formula	space group	functional	remark	formation enthalpy [eV atom⁻¹]
La2NiCuSi4	Amm2	HSE06	doubtful: it includes the strain energy of another functional's geometry	-0.8
As1 Cu1 O1 Pd1	P4/nmm, #129	SevenNet-l3i5 (machine-learned potential)	-	-0.3